HSE06 run on MgO (space group Fm-3m), K on Mg's site finished: minimum K–O interatomic distance in charge state +1 = 2.23 Å, displacement of K from the lattice site in charge state +1 = 0.03 Å